First-principles data

Formula	Symmetry	System	Functional	Remark	Result
Si(110), each top Si atom capped by one H, after adsorption of 1.6 HF nm⁻²	-	1.25 nm² cell	HSE06//r²SCAN+rVV10	a rebuilt layer, which a real surface needn't reach; r2SCAN+rVV10 missed its lab check on level shifts	surface-modification-induced change in vacuum level relative to the electrostatic potential at the slab center 0.40 eV
amorphous SiO2 with 4.1 OH per nm²	-	etch step (*O)2SiF2 + HCl(g) → (*O)SiClF2 + *OH (HCl breaking the Si-O back bond; once the site has reacted with 1 HF), at a site where one Si atom starts bonded to F at 1.57, F at 1.58, O at 1.59, O at 1.61 Å, 1.45 nm² cell	RPBE//r²SCAN+rVV10	not checked against measurements; one patch of a glass that a learned potential made; one site of one small amorphous model; the surface is metastable, as it has a lower form	reactant adsorption energy before reaction (negative means binding) -0.03 eV; ΔE from the separated reactants to the product 0.08 eV; reaction energy ΔE = E(product) − E(separated reactants), most favorable site found 0.01 eV
the reaction Ti(N(CH3)2)* → Ti* + N(CH3)2* on N/Ti-terminated TiN(100)	-	-	optB88-vdW//rev-vdW-DF2	this method puts whole depositions too far uphill	reaction energy E_rxn, non-interacting separate adsorbates 1.16 eV
InGaZnO₄ (amorphous, 6.9 surface OH per nm²)	-	F atom (bonded to B; one of 2 alike) of intact adsorbed BF3, coverage 0.86 per nm²	r²SCAN ΔSCF on r²SCAN+rVV10 geometries	not checked against measurements; one small patch, and a learned potential made the glass; the surface is metastable, as it has a lower form; partly dissociated, with a bond stretched by over 18%; a bond of the surface opens	F 1s binding energy shift relative to F bonded to B in gas-phase BF₃ -4.01 eV; F 1s initial-state shift vs. B-bound F in BF₃(g) -2.41 eV; F 1s final-state shift (screening part only) vs. B-bonded F in BF₃(g) -1.60 eV
reaction Al(C₂H₅)₂* + RhF₆* → Al(C₂H₅)₂F* + RhF₅* on the Al/Rh-terminated RhAl(110) surface	-	-	RPBE//rev-vdW-DF2	only an estimate, as no saddle converged; the top lies below the separated reactants or products	transition-state energy relative to the separately adsorbed reactants -0.98 eV
F⁻ attack on a Sc(OH)₂(H₂O)-OSc(OH)₂(H₂O) cluster representing Sc₂O₃ with Sc–O bond rupture in aqueous medium	-	3 further explicit waters, etchant at 1 mol/L, an alternative to the lowest path found, a path on which the metal first binds the new group	r²SCAN-D4/SMD//B3LYP-D4	this method missed its lab check; the metal has fewer neighbors than in many solids, so may react far more easily than its film; the metal may hold too few waters; ωB97M-V's barriers on metals are below measured ones; forms with a further bridge, which can be much lower, were left out	maximum Gibbs energy rise from the reactants or any minimum to a later transition state at 25 °C 46.6 kJ/mol
the gas-phase dissociative ionization e⁻ + ZnCl(NSi2H6) → Zn(NSi2H6) + Cl⁺ + 2 e⁻	-	-	CCSD(T)//ωB97X-D3(BJ)	not checked against measurements	0 K thermochemical threshold energy 17.48 eV
aqueous oxidation of the Si-Si bond of Si(OSiH3)2(SiH3)-SiH3 (a cluster model of silicon under its native oxide) by H2O2	-	3 further explicit waters, etchant at 1 mol/L, multistep oxidation	ωB97M-V/SMD//B3LYP-D4	this method missed its lab check	electronic part (gas phase) of the Gibbs activation barrier at 25 °C 42.9 kJ/mol; continuum solvation contribution to the Gibbs energy of activation at 25 °C -4.5 kJ/mol; ZPE correction to the activation free energy at 25 °C 2.2 kJ/mol; thermal enthalpy component of the free energy barrier at 25 °C -5.0 kJ/mol; −TΔS contribution to ΔG‡ at 25 °C 66.7 kJ/mol
elementary step CCHCHCHC* + * → CCHCHCC* + H* on Ir(211)	-	-	RPBE//rev-vdW-DF2	-	energy barrier for the surface reaction from the adsorbed initial state 0.91 eV
zincblende AlN with 12.5% Sc cation substitution	-	stress-free, one quasi-random Al42Sc6N48 cell	DFT (PBEsol)	not checked against measurements	energy relative to the wurtzite phase 63.0 meV per formula unit
clean C54 TiSi₂(001) surface	-	surface Ti atom (bonded to H and 7 Si, and to C and Al of the adsorbate; 0.1 Å above the adsorbate-free surface's top heavy atom) beside intact adsorbed AlMe2(OiPr), coverage 0.64 per nm²	PBEsol ΔSCF on r²SCAN+rVV10 geometries	its lab check passed, but had no case like this; the thin slab distorts; the surface is metastable, as it has a lower form; its calibration, in a metal, may not carry over; a bond of the surface opens	Fermi-referenced Ti 2p3/2 XPS binding energy calibrated to a single measured peak 453.87 eV
polar orthorhombic ZrO₂ (space group 29) with cation-site Gd at 6.25% and compensating O vacancies on 1.56% of the O sublattice	-	stress-free, one quasi-random Zr30Gd2O63 cell	r²SCAN+rVV10	-	mean Bader charge on Gd atoms 2.21 e; mean Bader charge on Zr atoms 2.69 e; mean Bader charge on O atoms -1.35 e
formation of [Cu(C₃H₄N₂)(H₂O)₂]⁺ from [Cu(H₂O)₄]⁺ and C₃H₄N₂ in water with loss of 2 H₂O	-	ligand, in any protonation state: imidazole	ωB97M-V/SMD//B3LYP-D4 with 12 explicit outer waters	this method missed its lab check; the method's mean absolute error on like measurements is 1.8 log units; a structure keeps a stray imaginary mode	log10 of the stability constant at 25 °C 5.1; standard Gibbs free energy change for the reaction at 25 °C -29.3 kJ/mol
RuO₄* → RuO₃* + O* on Ru(0001) with 5.9 × 10¹⁴ O atoms/cm² present beforehand	-	1.02 nm² cell	RPBE//rev-vdW-DF2	no saddle was found on the path; the top lies below the separated reactants or products	maximum energy along the proposed reaction path, relative to the gas-phase reactant -1.49 eV
ionizing electron–Ru(CO)₄(OH₂) collision in the gas phase that yields the Ru(CO)₃(OH₂) cation, a neutral CO fragment and 2 free electrons	-	-	PBE0-D3(BJ)//ωB97X-D3(BJ)	not checked against measurements	0 K thermochemical threshold energy 8.04 eV
dangling bond on an As atom bonded to one Al, one Ga and one In, near the interface of Al₂O₃ with As-terminated In₀.₅Ga₀.₅As(001)	-	in the In₀.₅Ga₀.₅As, 1.1 Å away from interface 1 with Al₂O₃, top (001) face, arsenic termination	TASK	one site in one model; the same calculation in HSE06 failed its lab check on Si and SiC	defect effective U parameter centered on charge state 0 -0.02 eV
LiRhAl2	Fm-3m	r2SCAN structure	hybrid DFT (HSE06)	-	mean Fermi velocity vF 10.6 ×10⁵ m/s
the reaction Co(iPr-amd)2* → Co(CH3CH(CH3)NC(CH2)NCH(CH3)CH3)(iPr-amd)* + H* on Si-terminated CoSi2(111) precovered with 5.4 Cl per nm²	-	1.49 nm² cell, iPr-amd: N,N'-diisopropylacetamidinate	harmonic transition-state theory on rev-vdW-DF2	this method missed its lab check on clean surfaces' barriers; includes a transfer of charge that depends on the cell, and is probably overstated; may be too fast, as any rise to the separated fragments isn't counted	log₁₀ of the forward rate constant kf (s⁻¹) at 200 °C -1.6; log₁₀ of the forward rate constant kf (s⁻¹) at 300 °C 0.7; log₁₀ of the forward rate constant kf (s⁻¹) at 400 °C 2.4
gas-phase ion-pair formation e⁻ + InCl2(NEtMe) → InCl(NEtMe)⁺ (rearranged) + Cl⁻ + e⁻	-	-	B2GP-PLYP-D3(BJ)//ωB97X-D3(BJ)	not checked against measurements	0 K thermochemical threshold energy 7.07 eV
ligand-exchange intermediate for NbBr₅(g) + Al(CH₃)₂Cl(g) → NbBr₄Cl(g) + Al(CH₃)₂Br(g)	-	singlet, with both the old and the new bonds	PBE0-D3(BJ)//ωB97X-D3(BJ)	not checked against measurements	ΔH_298 with respect to the isolated reactants -89.9 kJ/mol
zircon-type hafnium(IV) silicate	-	O vacancy, charge -1, spin 1/2, about Cs symmetry, nucleus: O with 1 Si at 1.63 Å and 2 Hf at 2.11 to 2.22 Å, 2.22 Å from the atom with the most spin	r²SCAN on HSE06 geometries	this charge is never the stable one	¹⁷O quadrupolar coupling constant CQ -3.25 MHz; net spin within the atom's Voronoi cell 0.060 electrons
Mo (110), bare	-	pinacolborane adsorbed, 1.12 nm² cell	RPBE//r²SCAN+rVV10	not checked against measurements	molecular adsorption energy (negative if bound) -0.33 eV
near-interface oxygen vacancy in a-SiO₂/a-InGaZnO₄, structural model 2	-	1.8 Å into the amorphous SiO2 from interface 2, total charge +1, reaction: H in the O vacancy → the vacancy + H on a nearby anion	hybrid DFT (HSE06)	one path at one site in one model; not checked against measurements	forward activation energy 2.21 eV; reverse barrier 0.38 eV; total-energy change from initial to final state 1.83 eV
N replacing O near the interface of an amorphous HfO₂ layer on amorphous InGaZn₄O₇	-	6.7 Å into the amorphous InGaZn4O7 from interface 1	TASK	one site in one model; a metastable level in HSE06; the glass itself may hold the carrier; the same calculation in HSE06 missed its lab check	E(0/-1) − EV, with EV of amorphous InGaZn₄O₇ 0.75 eV
P42/nmc-phase ZrO₂ whose cation sites are 6.25% La and whose anion sites are 3.12% H	-	stress-free, one quasi-random Zr30La2O62H2 cell	DFT (LDA)	the same calculation in r2SCAN+rVV10 missed its lab check	tr(ε^S)/3 (static, relative) 40.0; smallest eigenvalue of the static εr tensor at zero strain change 23.0; middle principal static relative permittivity at fixed strain 43.8; greatest principal value of the static relative permittivity tensor at zero strain change 53.1
4H-SiC	P63mc	Fe on Si's site, on the 2b site with 4 C neighbours at a mean 1.89 Å	DD-RSH-CAM	this method missed its lab check	highest stable defect charge state 1 e
amorphous SiO_x (x = 1.75) in a supercell of composition Si₄₀O₇₀	-	one H2O molecule, at one cell's bottleneck, in a ring of 7 Si and 6 O atoms, centred 1.98 Å from the nearest atom of the undisturbed glass, closest contact H to O 1.80 Å	transition-state theory on r²SCAN+rVV10	not checked against measurements; the glass is a bond-switching model; may hold only below about 10^3 Pa; uncertain by an order of magnitude or more; a real film may be far more permeable	decadic logarithm of the gas permeability coefficient in mol·m⁻¹·s⁻¹·Pa⁻¹ for that cell at infinite dilution and 25 °C -22.5
W (110), bare	-	reaction [S]* + Ru(EtCp)2 → EtCp* + [S]Ru(EtCp)* (Ru(EtCp)2 = bis(ethylcyclopentadienyl)ruthenium) at a full inhibitor layer of butanethiol (bound by BuSH → C4H9* + S* + ½ H2; 2.7 per nm²), 1.48 nm² cell	optB88-vdW//r²SCAN+rVV10	not checked against measurements; a product has no bond to the surface, and might desorb; the separated products may be too high	overall reaction energy, separated reactants to separated products 5.75 eV
reaction IrCp(CO)2* → IrCp(CO)* + CO* on Al/Ir-terminated IrAl(110)	-	-	RPBE//rev-vdW-DF2	-	energy barrier for the surface reaction from the adsorbed initial state 0.19 eV; ETS − E(gas-phase reactant) -1.05 eV
a Si dangling bond (backed by three C) with added H near the interface of SiO2 on 4H-SiC(1-100)	-	0.4 Å into the 4H-SiC from interface 2	hybrid DFT (HSE06)	one site in one model; the defect moves or rebonds away from this site	total spin magnetic moment (q = +1) 1 Bohr magnetons; peak single-atom spin from Hirshfeld population analysis, on C, in the +1 charge state 0.59 Bohr magnetons
unsupported 6-cation-layer (001) slab cleaved from ferroelectric o-Hf₀.₅Zr₀.₅O₂ (Pca21)	-	polar axis c, Hf and Zr in alternate planes, with 1 × (Cl⁻ added on the positive face and H⁺ added on the negative face) per 26 Å² cell	r²SCAN+rVV10	not checked against measurements	polar displacement at the film centre normalised to bulk, projected on the bulk polarisation direction 110 %; in-plane cation–anion polar displacement magnitude δ∥ at the film center 0.016 Å; cation off-centering with respect to the anion sublattice in the middle of the film, toward the positive face 0.320 Å
monoclinic hafnium(IV) oxide	-	Te substitutional on O, on the O site with 3 Hf neighbours at a mean 2.08 Å, net spin 0 μB at charge +2 and 1 μB at charge +1	hybrid DFT (HSE06)	it has rearranged away from the named sites; one charge is never the lowest (negative U); such energies were too low in their lab check	vertical photoluminescence energy for electron capture at charge +2 0.84 eV; vertical photoionisation energy for electron release from charge state +1 4.22 eV